DFT results

* Ag2Au2SbSn (P4mm): WC (remark: doubtful: it includes the strain energy of another functional's geometry) excess enthalpy over a mechanical mixture of P4mm Ag4SnSb and P4mm Au4SnSb -74.17 meV atom⁻¹